Calculated properties

Compound	Symmetry	System	Method	Remark	Result
reaction between CH<sub>3</sub>COOH and SiF<sub>3</sub>(OSiH<sub>3</sub>) in aqueous solution giving SiF<sub>3</sub>(OC(O)(CH<sub>3</sub>)) and SiH<sub>3</sub>(OH)	-	undissociated species, c = 1 mol/L, pure H2O as implicit solvent only	DLPNO-CCSD(T)/CBS//B3LYP-D4 plus ωB97M-V/SMD solvation	checked against only a few measurements	Gibbs energy of reaction at 25 °C 42.2 kJ/mol
diamond-cubic Ge	Fd-3m, #227	substitutional palladium, spin-polarized, total moment 1 μB at charge state +1 and 0 μB at charge state 0	DD-r2SCAN	the spin is unsure	mass-weighted displacement ΔQ between the charge states (+1/0) 4.36 amu^½ Å; largest displacement of an atom between the charge states (+1/0) 0.16 Å